First-principles data

r2SCAN+rVV10//rev-vdW-DF2 gives Si2Cl6 on the Ni/Si-terminated NiSi(010) surface (b < a < c setting) (remark: the same calculation in rev-vdW-DF2 missed its lab check) an adsorption energy (negative if bound) of -0.64 eV and a formation energy (against HCl(g), SiH4(g) and H2(g)) of -5.56 eV.
HSE06-D3//r2SCAN+rVV10 predicts that SiCl3 adsorbate on the (101) surface of α-cristobalite SiO2 with a single silanol coverage of 4.9 per nm² (molecularly adsorbed at 0.61 per nm²) (remark: the same calculation in r2SCAN+rVV10 missed its lab check) has an adsorption energy (negative if bound) of -0.60 eV.
HSE06-D3//r2SCAN+rVV10 predicts that adsorbed SiH3 on an unsupported MoS2 monolayer (molecularly adsorbed at 0.72 per nm²) (remark: not checked against measurements; the gap nearly closes, so it's sensitive to the cell and method) has an adsorption energy (negative if bound) of -0.86 eV.
HSE06-D3//r2SCAN+rVV10 gives BCl3 adsorbed at a hydroxylated wurtzite ZnO(0001) surface bearing 5.6 OH in bridging sites per nm² (molecularly adsorbed at 0.92 per nm²) (remark: not checked against measurements; the slab has an unscreened polarization field; at best metastable, as a reacted form is lower in r2SCAN+rVV10; a bond of the surface opens) an adsorption energy (negative if bound) of -2.97 eV.
rev-vdW-DF2//r2SCAN+rVV10 predicts that In(NMe2)3 adsorbed on hydroxylated β-Ga2O3(010), with 5.8 terminal OH and 5.8 bridging OH per nm² (molecularly adsorbed at 0.73 per nm²) (remark: not checked against measurements; counts from the monomer, though the vapour can be largely dimers; at best metastable, as a reacted form is lower in r2SCAN+rVV10; a bond of the surface opens) has an adsorption energy (negative if bound) of -2.13 eV.
r2SCAN+rVV10 gives OsO4 on hydroxylated α-Al2O3(0001) with 15.3 bridging OH per nm² (molecularly adsorbed at 0.73 per nm²) (remark: not checked against measurements) an adsorption energy (negative if bound) of -0.70 eV.
r2SCAN+rVV10 predicts that W(NtBu)2(NMe2)2 adsorbed on bare C54-TiSi2(001) (molecularly adsorbed at 0.64 per nm²) (remark: not checked against measurements; partly dissociated, with a bond stretched by over 18%; the thin slab distorts; the surface is metastable, as it has a lower form; a bond of the surface opens) has an adsorption energy (negative if bound) of -3.51 eV.
r2SCAN+rVV10 predicts that C2H6 adsorbate on a hydroxylated monoclinic HfO2(-111) surface with terminal and bridging OH coverages of 2.3 and 2.3 per nm², respectively (molecularly adsorbed at 0.76 per nm²) (remark: not checked against measurements) has an adsorption energy (negative if bound) of -0.39 eV.
rev-vdW-DF2//r2SCAN+rVV10 predicts that WCl5 adsorbed on chlorinated rutile TiO2(110), with 2.6 terminal Cl and 2.6 bridging Cl per nm² (coverage 0.87 per nm², intact) (remark: not checked against measurements; the gap nearly closes, so it's sensitive to the cell and method; depends on the slab's thickness) has an adsorption energy (negative if bound) of -1.01 eV.
r2SCAN+rVV10//rev-vdW-DF2 gives the Si-terminated MoSi2(10-11) slab (hexagonal bulk structure) with SiH3N(CH3)2 adsorbed (remark: the same calculation in rev-vdW-DF2 missed its lab check) an adsorption energy (negative if bound) of -0.74 eV and a formation energy (against CH4(g), NH3(g), SiH4(g) and H2(g)) of 1.11 eV.
RPBE-D3//r2SCAN+rVV10 predicts that octafluorocyclobutane adsorbed on Si(111), with one H on each top Si atom (coverage 0.87 per nm², intact) (remark: not checked against measurements) has an adsorption energy (negative if bound) of -0.18 eV.
RPBE//rev-vdW-DF2 predicts that Ru(CH2CHCHCH2)(PhEt) adsorbed on Ru(0001) precovered with 3.8 NH per nm² (1.59 nm² cell, PhEt: ethylbenzene) (remark: the same calculation in rev-vdW-DF2 missed its lab check on clean surfaces) has an adsorption energy (negative if bound) of 1.04 eV and a change in adsorption energy from the clean surface (positive if weaker) of 1.44 eV.
r2SCAN+rVV10//rev-vdW-DF2 gives AlCl3 adsorbed on the Al-terminated (001) face of θ-CuAl2 after copper preadsorption to 21.9 atoms per nm² (slab area 1.46 × 10⁻¹⁴ cm² per cell) (remark: the same calculation in rev-vdW-DF2 missed its lab check on clean surfaces; the surface itself rearranges; the layer rearranges into a lower form than its reference; an adsorbed state may be short-lived; the layer has a lower arrangement that the search missed; the layer is metastable) an adsorption energy (negative if bound) of -3.18 eV and a change in adsorption energy from the clean surface (positive if weaker) of -1.37 eV.
RPA+rSE@PBEsol//r2SCAN+rVV10 predicts that HNMe2 adsorbed on β-Si3N4(0001) with 6.0 NH2 and 6.0 NH per nm² (molecularly adsorbed at 0.67 per nm²) (remark: not checked against measurements) has an adsorption energy (negative if bound) of -0.37 eV.
rev-vdW-DF2 gives adsorbed RhCl(CO)2 on Rh(111) with preadsorbed CO at 7.9 per nm² (slab area 1.01 × 10⁻¹⁴ cm² per cell) (remark: this method missed its lab check on clean surfaces; an adsorbed state may be short-lived) an adsorption energy (negative if bound) of -2.25 eV and a change in adsorption energy from the clean surface (positive if weaker) of 1.32 eV.
vdW-DF2 gives BuNH2 adsorbed on TiN(111), with a full layer of O in the places of the next N (molecularly adsorbed at 1.08 per nm²) (remark: not checked against measurements; an idealized termination; a bond of the surface opens) an adsorption energy (negative if bound) of -1.58 eV.
r2SCAN+rVV10//rev-vdW-DF2 gives Al(CH3CH(CH3)O)Cl2 adsorbed on Al-terminated Al3Ti(110) (remark: the same calculation in rev-vdW-DF2 missed its lab check) an adsorption energy (negative if bound) of -2.82 eV and a formation energy (against Al(s), CH4(g), H2O(g), HCl(g) and H2(g)) of -3.35 eV.
RPBE-D3//r2SCAN+rVV10 predicts that the C2H6 + clean bixbyite Y2O3(111) system (molecularly adsorbed at 0.52 per nm²) has an adsorption energy (negative if bound) of -0.42 eV.
optB88-vdW//rev-vdW-DF2 gives CH3CH(CH3)OH* on F-precovered Ir(111), 11.6 F nm⁻² (slab area 1.03 × 10⁻¹⁴ cm² per cell) (remark: the same calculation in rev-vdW-DF2 missed its lab check on clean surfaces) an adsorption energy (negative if bound) of -2.41 eV and a change in adsorption energy from the clean surface (positive if weaker) of -1.50 eV.
rev-vdW-DF2 predicts that oxygen adatom on the clean RuO2 (110) surface (0.85 adsorbates per nm²) (remark: the same calculation in r2SCAN+rVV10 missed its lab check; may include a change of the slab's magnetic state) has an adsorption energy (negative if bound) of -4.28 eV and an adsorption energy (against half a free O2 molecule) of -1.19 eV.
RPBE//rev-vdW-DF2 gives the C(CH2CH3)CH2CH2CH2CH2CH ring adsorbed on Mo(111) (remark: the same calculation in rev-vdW-DF2 missed its lab check) an adsorption energy (negative if bound) of 0.31 eV and a formation energy (against CH4(g) and H2(g)) of 7.81 eV.
rev-vdW-DF2 predicts that Si2Cl6 adsorbed on bare Ta(110) (coverage 0.81 per nm², intact) (remark: the same calculation in r2SCAN+rVV10 missed its lab check; at best metastable, as a reacted form is lower in r2SCAN+rVV10) has an adsorption energy (negative if bound) of -0.48 eV.
RPBE predicts that atomic hydrogen adsorbed on the clean (0001) facet of Co (1.19 adsorbates per nm²) (remark: the same calculation in r2SCAN+rVV10 missed its lab check) has an adsorption energy (negative if bound) of -2.65 eV and an adsorption energy (against half a free H2 molecule) of -0.36 eV.
r2SCAN+rVV10 predicts that GaI3 on unpassivated, bare Cu(111) (molecularly adsorbed at 1.14 per nm²) (remark: this method missed its lab check; partly dissociated, with a bond stretched by over 18%; counts from the monomer, though the vapour can be largely dimers; at best metastable, as a reacted form is lower in r2SCAN+rVV10) has an adsorption energy (negative if bound) of -2.98 eV.